Simulation summary

1. manganese sulfide in P6_3/mmc, hexagonal, element: Mn: r²SCAN+U+V (U and V by linear response) r2SCAN+U+V max. site moment 4.47 μB